First-principles data

Q: What does r²SCAN+rVV10 with HSE06 band edges give for I4/mmm Ca2ZnN2(001) on F-43m GaAs(100)?
A: The VBO (film relative to the substrate) is -0.587 eV and the CBO (film relative to the substrate) is -0.294 eV.

Q: What does r²SCAN+rVV10 with HSE06 band edges give for cubic GaP(110) on top of orthorhombic Bi$_{2}$SiO$_{5}$(100), coincidence cell 4?
A: The VBO (film relative to the substrate) is 2.05 eV and the CBO (film relative to the substrate) is 0.528 eV.

Q: What does r²SCAN+rVV10 with HSE06 band edges give for orthorhombic LaAsTe(001) on top of cubic Ge(100)?
A: The VBO (film relative to the substrate) is -0.496 eV and the CBO (film relative to the substrate) is -0.712 eV.

Task: estimate the r²SCAN+rVV10 with HSE06 band edges result for wurtzite-derived Mg$_{2}$PN$_{3}$(100) on top of orthorhombic BaSiO$_{3}$(001).
Answer: VBO (film relative to the substrate) 2.37 eV and CBO (film relative to the substrate) 1.06 eV

Task: estimate the r²SCAN+rVV10 with HSE06 band edges result for R-3m NaTlO2(10-14) on F-43m GaAs(110).
Answer: VBO (film relative to the substrate) -2.18 eV and CBO (film relative to the substrate) -1.66 eV

Q: What does r²SCAN+rVV10 with HSE06 band edges give for Cmc21 K2S3(010) on Fm-3m MgS(100)?
A: The VBO (film relative to the substrate) is 0.288 eV and the CBO (film relative to the substrate) is -1.18 eV.

Task: estimate the r²SCAN+rVV10 with HSE06 band edges result for cubic Cu$_{3}$NbS$_{4}$(110) on top of β-TeO$_{3}$(01$\bar{1}$2).
Answer: VBO (film relative to the substrate) 1.56 eV and CBO (film relative to the substrate) 0.988 eV

Task: estimate the r²SCAN+rVV10 with HSE06 band edges result for orthorhombic KO(010) on top of cubic BaSnO$_{3}$(100).
Answer: VBO (film relative to the substrate) 1.14 eV and CBO (film relative to the substrate) 2.79 eV

Q: What does r²SCAN+rVV10 with HSE06 band edges give for InSe(0001) (P$\bar{6}$m2) on top of monoclinic SrAl$_{4}$O$_{7}$(100)?
A: The VBO (film relative to the substrate) is 0.878 eV and the CBO (film relative to the substrate) is -3.61 eV.

Task: estimate the r²SCAN+rVV10 with HSE06 band edges result for tetragonal Cu$_{2}$CdSnS$_{4}$(001) on top of hexagonal InN(10$\bar{1}$0).
Answer: VBO (film relative to the substrate) 0.314 eV and CBO (film relative to the substrate) 0.700 eV

Q: What does r²SCAN+rVV10 with HSE06 band edges give for orthorhombic CaTiO$_{3}$(100) on top of orthorhombic YAlO$_{3}$(001)?
A: The VBO (film relative to the substrate) is -0.134 eV and the CBO (film relative to the substrate) is -3.56 eV.

Q: What does r²SCAN+rVV10 with HSE06 band edges give for monoclinic Mg$_{3}$P$_{2}$O$_{8}$(011) on top of ferroelectric orthorhombic ZrO$_{2}$(210)?
A: The VBO (film relative to the substrate) is -1.57 eV and the CBO (film relative to the substrate) is 0.170 eV.

Q: What does r²SCAN+rVV10 with HSE06 band edges give for orthorhombic SnS(100) on top of β-BaCu$_{4}$S$_{3}$(011)?
A: The VBO (film relative to the substrate) is 0.00199 eV and the CBO (film relative to the substrate) is 0.364 eV.

Task: estimate the r²SCAN+rVV10 with HSE06 band edges result for M'-GdTaO$_{4}$(001) on top of cubic Si(110) (remark: 4f levels left out).
Answer: VBO (film relative to the substrate) -3.47 eV and CBO (film relative to the substrate) 1.01 eV

Q: What does r²SCAN+rVV10 with HSE06 band edges give for tetragonal MgH$_{2}$(101) on top of monoclinic Te$_{2}$O$_{5}$(100), coincidence cell 3?
A: The VBO (film relative to the substrate) is 0.868 eV and the CBO (film relative to the substrate) is 2.41 eV.

Q: What does r²SCAN+rVV10 with HSE06 band edges give for R-3m SrNiF6(11-20) on Fm-3m KBr(100), fit 2?
A: The VBO (film relative to the substrate) is -2.77 eV and the CBO (film relative to the substrate) is -4.45 eV.

Task: estimate the r²SCAN+rVV10 with HSE06 band edges result for TiSi2-type RuAl$_{2}$(111) on top of cubic RuSi(100).
Answer: VBO (film relative to the substrate) 0.578 eV and CBO (film relative to the substrate) 0.476 eV

Task: estimate the r²SCAN+rVV10 with HSE06 band edges result for Ia-3 Sc2O3(100) on Fm-3m PbSe(100).
Answer: VBO (film relative to the substrate) -2.99 eV and CBO (film relative to the substrate) 2.39 eV

Task: estimate the r²SCAN+rVV10 with HSE06 band edges result for tetragonal AgAlS$_{2}$(110) on top of tetragonal La$_{2}$O$_{2}$Te(102).
Answer: VBO (film relative to the substrate) -1.14 eV and CBO (film relative to the substrate) -0.565 eV

Q: What does r²SCAN+rVV10 with HSE06 band edges give for trigonal BaMg$_{2}$Bi$_{2}$(0001) on top of trigonal SiO$_{2}$(10$\bar{1}$1), coincidence cell 3?
A: The VBO (film relative to the substrate) is 4.70 eV and the CBO (film relative to the substrate) is -2.60 eV.

Task: estimate the r²SCAN+rVV10 with HSE06 band edges result for rhombohedral NaHoS$_{2}$(10$\bar{1}$4) on top of cubic ZnAl$_{2}$O$_{4}$(110), coincidence cell 2 (remark: 4f levels left out).
Answer: VBO (film relative to the substrate) 1.95 eV and CBO (film relative to the substrate) -0.982 eV

Q: What does r²SCAN+rVV10 with HSE06 band edges give for perovskite KMgH$_{3}$(100) on top of cubic BaSnO$_{3}$(100)?
A: The VBO (film relative to the substrate) is 0.461 eV and the CBO (film relative to the substrate) is 1.49 eV.

Task: estimate the r²SCAN+rVV10 with HSE06 band edges result for cubic ScF$_{3}$(110) on top of cubic CdTe(110).
Answer: VBO (film relative to the substrate) -5.90 eV and CBO (film relative to the substrate) 1.60 eV

Q: What does r²SCAN+rVV10 with HSE06 band edges give for cubic HfO$_{2}$(110) on top of trigonal SiO$_{2}$(10$\bar{1}$0)?
A: The VBO (film relative to the substrate) is 0.344 eV and the CBO (film relative to the substrate) is -2.09 eV.

Task: estimate the r²SCAN+rVV10 with HSE06 band edges result for hexagonal WSe$_{2}$(0001) on top of tetragonal KAgO(101).
Answer: VBO (film relative to the substrate) -0.267 eV and CBO (film relative to the substrate) -1.81 eV

When the interface of Si with GaAs is measured, the valence band offset is 0.05 eV (Si's edge is the higher, (110) face, amorphous Si on GaAs(110), photoemission) and the conduction band offset is 0.19 eV (in size, (110) face, amorphous Si on GaAs(110), photoemission).
Task: estimate the r²SCAN+rVV10 with HSE06 band edges result for cubic Si(110) on top of cubic GaAs(110).
Answer: VBO (film relative to the substrate) -0.334 eV and CBO (film relative to the substrate) -0.524 eV

Q: What does r²SCAN+rVV10 with HSE06 band edges give for R-3m BaTiF6(11-20) on Ibam Ba2ZnAs2(010)?
A: The VBO (film relative to the substrate) is -6.13 eV and the CBO (film relative to the substrate) is -0.611 eV.

Task: estimate the r²SCAN+rVV10 with HSE06 band edges result for tetragonal FeGa$_{3}$(001) on top of hexagonal YCuO$_{2}$(11$\bar{2}$2).
Answer: VBO (film relative to the substrate) 1.60 eV and CBO (film relative to the substrate) -1.41 eV

Q: What does r²SCAN+rVV10 with HSE06 band edges give for R-3m SmSI(0001) on R-3c Al2O3(01-12), fit 2 (remark: 4f levels left out)?
A: The VBO (film relative to the substrate) is 1.52 eV and the CBO (film relative to the substrate) is -3.50 eV.

Q: What does r²SCAN+rVV10 with HSE06 band edges give for sulvanite-type Cu$_{3}$VSe$_{4}$(110) on top of orthorhombic Na$_{2}$PtO$_{2}$(001)?
A: The VBO (film relative to the substrate) is -0.663 eV and the CBO (film relative to the substrate) is -2.15 eV.

Task: estimate the r²SCAN+rVV10 with HSE06 band edges result for δ-ZnCl$_{2}$(010) on top of cubic Ge(100).
Answer: VBO (film relative to the substrate) -3.74 eV and CBO (film relative to the substrate) 1.16 eV

Task: estimate the r²SCAN+rVV10 with HSE06 band edges result for orthorhombic PbZrO$_{3}$(001) on top of cubic TiCoSb(100).
Answer: VBO (film relative to the substrate) -1.73 eV and CBO (film relative to the substrate) 0.408 eV